Simulation summary

| formula | system | method | result |
|---|---|---|---|
| first transition state in the aqueous oxidation of the Ge-Ge bond of GeH(OH)2-GeH3 (a cluster model of germanium) by H2O2 | 3 further explicit waters, etchant at 1 mol/L, multistep oxidation; at this point: Ge-O forms and 2 H transfers | B3LYP-D4/C-PCM | Ge-Ge distance (bond to the leaving group) 2.433 Å; magnitude of the imaginary frequency 723 cm-1; Ge-O distance (forming bond) 2.187 Å; angle between the forming bond and the bond to the leaving group 92 degrees |
| first intermediate in the aqueous cleavage of the Ge-Ge bond of Ge(GeH3)(OH)2-GeH3 (a cluster model of germanium) by water (helped by NH3) | 3 further explicit waters, etchant at 1 mol/L, associative path; at this point: adduct | B3LYP-D4/C-PCM | Ge-Ge distance (bond to the leaving group) 2.448 Å |